Computed values

We ran PET-MAD-S 1.6 (machine-learned potential) on InZnAuBa (space group R3m) and found that its heat of formation is -0.53 eV/atom. We ran r2SCAN+D3(BJ) on a sheet of ZrTiI4 (space group Cm) (1 layer) and found that its heat of formation is -1.11 eV/atom. We ran DFT-HSE06 on Ga2IrBa (space group R-3m) (remark: doubtful: it includes the strain energy of another functional's geometry) and found that its heat of formation is -0.57 eV/atom. When ZnCdIn2Ga2Se4Te4 (space group C2) is calculated with DFT-HSE06, the heat of formation is -0.61 eV/atom. We ran DFT-r2SCAN on Sn4CuPd2 (space group R-3m) and found that its heat of formation is -0.27 eV/atom. When Zn5Se2Te3 (space group Imm2) is calculated with DFT-PBEsol, the heat of formation is -0.49 eV/atom. We ran MACE-MPA-0+D3(BJ) (machine-learned potential) on IrScLu5O12 (space group P1) and found that its heat of formation is -3.29 eV/atom. We ran DFT-PBEsol on Co10MoCrW2Ti2 (space group Imm2) and found that its heat of formation is -0.11 eV/atom.